When the reaction O-H* + Si(nPr)Cl3 → O-Si(nPr)Cl2* + HCl (first ligand exchange) on a-SiO2 with 4.1 OH/nm² (slab model with a 1.45 nm² lateral cell) is calculated with transition-state theory on RPBE//r²SCAN+rVV10 (remark: r2SCAN+rVV10 missed its lab check on barriers; a higher saddle may lie on the way; one patch of a glass that a learned potential made), the log₁₀ of the rate of crossing the barrier from the gas, per free site, in s⁻¹, at p = 1 Torr and T = 100 °C is -21.2, the log₁₀ of the rate of crossing the barrier from the gas, per free site, in s⁻¹, at p = 1 Torr and T = 200 °C is -17.0, the log₁₀ of the rate of crossing the barrier from the gas, per free site, in s⁻¹, at p = 1 Torr and T = 300 °C is -14.3 and the log₁₀ of the rate of crossing the barrier from the gas, per free site, in s⁻¹, at p = 1 Torr and T = 400 °C is -12.3.

When the ligand transfer F* + SiCl(CH3)3 → Cl* + SiF(CH3)3, which hands Cl to the added Al atom (originally bonded to 5 F) on α-AlF3(01-12) with an added AlF3 monomer (periodic surface cell, 1.92 nm² in area) is calculated with transition-state theory on rev-vdW-DF2//r²SCAN+rVV10 (remark: r2SCAN+rVV10 missed its lab check on barriers; the barrier may be largely the molecule's release from another site), the log10 of the rate per vacant site in s⁻¹ for barrier crossing from the gas phase, 1 Torr and 150 °C is -9.1, the log10 of the rate per vacant site in s⁻¹ for barrier crossing from the gas phase, 1 Torr and 250 °C is -7.2, the log10 of the rate per vacant site in s⁻¹ for barrier crossing from the gas phase, 1 Torr and 350 °C is -5.9, the log10 of the kinetic constant in s⁻¹ for the adsorbed molecule passing over the barrier at 150 °C is -7.4, the log10 of the kinetic constant in s⁻¹ for the adsorbed molecule passing over the barrier at 250 °C is -3.5 and the log10 of the kinetic constant in s⁻¹ for the adsorbed molecule passing over the barrier at 350 °C is -0.9.

When the etch step (*Si)2(*SiH)SiCl + HF(g) → (*Si)2SiClF + *SiH2 (HF breaking the Si-Si dimer bond) on H-Si(100) surface (2×1, 1 H on each dimer atom) (simulation box with 1.18 nm² in-plane area) is calculated with transition-state theory on RPBE//r²SCAN+rVV10 (remark: r2SCAN+rVV10 missed its lab check on barriers), the base-10 logarithm of the reaction rate in s⁻¹ per unoccupied site, starting from the gaseous reactant at 1 Torr and 25 °C is -24.9, the base-10 logarithm of the reaction rate in s⁻¹ per unoccupied site, starting from the gaseous reactant at 1 Torr and 250 °C is -12.8 and the base-10 logarithm of the reaction rate in s⁻¹ per unoccupied site, starting from the gaseous reactant at 1 Torr and 600 °C is -6.3.

We ran transition-state theory on rev-vdW-DF2//r²SCAN+rVV10 on the etch step (*Ge)2(*SiH)GeH + H2O(g) → (*Ge)2(*SiH)Ge(OH) + H2(g) (H2O replacing H) on Si0.5Ge0.5(100) (2×1) reconstruction with one H on each atom of the dimers (periodic surface cell, 1.22 nm² in area) (remark: r2SCAN+rVV10 missed its lab check on barriers; one random arrangement of the alloy) and found that its log10 of the rate per vacant site in s⁻¹ for barrier crossing from the gas phase, 1 Torr and 25 °C is -17.8, its log10 of the rate per vacant site in s⁻¹ for barrier crossing from the gas phase, 1 Torr and 250 °C is -9.1, its log10 of the rate per vacant site in s⁻¹ for barrier crossing from the gas phase, 1 Torr and 600 °C is -4.4, its log10 of the kinetic constant in s⁻¹ for the adsorbed molecule passing over the barrier at 25 °C is -11.6 and its log10 of the kinetic constant in s⁻¹ for the adsorbed molecule passing over the barrier at 250 °C is -1.8.